{"formula": "PtLiZn", "sg": "I4mm", "xc": "HISS", "near-Fermi-level density of states (DOS, window half-width ≈ 0.2 eV) [states/eV per atom]": 0.182, "⟨v_F⟩ [10⁵ m/s]": 10.37}
{"formula": "hafnium nickel silicide HfNiSi", "sg": "P4/nmm", "xc": "HISS", "near-Fermi-level density of states (DOS, window half-width ≈ 0.2 eV) [states/eV per atom]": 0.304, "modulus of rigidity (Hill average) [GPa]": 100.9, "Hill Young's modulus E_H [GPa]": 254.6, "C11 [GPa]": 280.2, "C12 [GPa]": 95.55, "C13 [GPa]": 130.8}
{"formula": "gamma-MoC", "sg": "P-6m2", "case": "+2% biaxial strain in the (10-10) plane", "xc": "MS2", "near-Fermi-level density of states (DOS, window half-width ≈ 0.2 eV) [states/eV per atom]": 0.207, "⟨v_F⟩ [10⁵ m/s]": 5.379, "energy relative to the unstrained structure [meV per atom]": 19.82, "avg. in-plane stress (+ = tension) [GPa]": 15.13}
{"formula": "Mg4NiGa intermetallic", "sg": "I422", "xc": "DFT-r2SCAN", "near-Fermi-level density of states (DOS, window half-width ≈ 0.2 eV) [states/eV per atom]": 0.357}